Calculated properties

cubic yttria (space group Ia-3), pair made of Ge incorporated on the Y sublattice and Ge incorporated on the Y sublattice, ground-state configuration in each charge state | DFT-HSE06 (remark: not checked against measurements) | (0/2-) defect level above the top of the valence band 4.16 eV | pressure dependence of the (0/-2) level above EV, d(ET − EV)/dP 47 meV/GPa | linear pressure coefficient of E_CBM − ε(0/-2) -18 meV/GPa
m-zirconium dioxide, pair made of Si incorporated on the Zr sublattice and Si incorporated on the Zr sublattice, charge -1, spin 1/2, about C1 symmetry, nucleus: Zr with 7 O at 2.07 to 2.26 Å, 3.37 Å from the atom with the most spin | r²SCAN on HSE06 geometries (remark: not checked against measurements; this charge is never the stable one) | quadrupole interaction constant eQV_zz/h for zirconium-91 -17.9 MHz
cubic SrTiO3 (Pm-3m) with Sb on 12.5% of the Ti sites (2.1×10²¹ cm⁻³), periodic array of neutral dopants, at the undoped r2SCAN lattice, no spin-orbit coupling | LAK on r²SCAN geometries (remark: the same calculation in HSE06 missed its lab check; forms that distort the whole host were lower) | calculated change in Eg on adding as many electrons to the undoped host in jellium 0.181 eV | Drude effective mass of the pure host with as many conduction electrons on a homogeneous positive background 0.824 mₑ | unscreened plasma frequency of the undoped host with the same number of electrons in a jellium background 1.87 eV
Zr(OSiH3)2(OH)–OSiH3 in aqueous solution, before reaction begins at the bond denoted by the dash | B3LYP-D4/C-PCM | Zr(central)–O(leaving) bond length 1.971 Å
Si vacancy with added 2 H near the interface of SiO2 on the polar faces of 4H-SiC, 0.7 Å into the 4H-SiC from its (0001) silicon-face interface with SiO2 (interface 1) | HISS (remark: one site in one model; a metastable level in HSE06; the passivant doesn't stay bonded at the defect; the defect moves or rebonds away from this site; includes a wider rearrangement of the stack; its depth differs with its charge; the same calculation in HSE06 missed its lab check) | defect level (+4/+3) above EV of 4H-SiC 0.77 eV | defect level (+3/+2) above EV of 4H-SiC 1.42 eV
a-InGaZnO (In:Ga:Zn = 1:1:2), O atom (bonded to 2 Ga and 1 Zn; 2.83 Å from the defect) at interstitial H (charge +1; as a hydroxyl; nearest metals Zn at 2.4 Å, Zn at 2.6 Å, Ga at 2.6 Å, In at 2.8 Å and Ga at 2.8 Å) | DFT-r2SCAN (remark: such values missed their lab check; a learned potential made the glass) | ¹⁷O quadrupolar coupling constant C_Q 5.53 MHz | EFG tensor asymmetry 0.52
Si(110), with one H on each top Si atom, after replacing 2.4 H per nm² by I, 1.25 nm² cell | r²SCAN+rVV10 | average Bader charge, before surface modification, on surface Si atoms that receive 1 added I 0.67 e | mean Bader charge of surface Si bonded to 1 added I, after modification 0.27 e | mean Si–Si back-bond length before modification, for back bonds that stay intact, surface Si bonded to 1 of the added I 2.346 Å | mean bond distance from surface Si carrying 1 added I to its back-bonded Si neighbours, intact bonds, after modification 2.346 Å
TaN (space group P-6m2), dissolved Cr, rich limits set by the pure elements or spontaneous vacancies, ignoring other compounds | DFT-r2SCAN (remark: not checked against measurements) | equilibrium activation energy for diffusion by the interstitial mechanism, relative to its most stable site (Ta-rich limit) 10.41 eV | equilibrium activation energy for diffusion by the interstitial mechanism, relative to its most stable site (N-rich limit) 13.07 eV